Calculated properties

SiO2 on Si(001) under 1.5% biaxial tension, Si dangling bond (backed by three Si, a model of the Pb1 centre) near the interface, at a depth of 1.1 Å in the Si from interface 1 by HSE06 (remark: one site in one model; one charge is only metastable; this method failed its lab check) → energy level above the valence band of silicon for a vertical change of charge state from -1 to 0 0.57 eV, E$_{rel}$ (q: -1 → 0, after the vertical transition) 0.45 eV, mass-weighted distortion ΔQ (0/-1) 2.8 amu^½ Å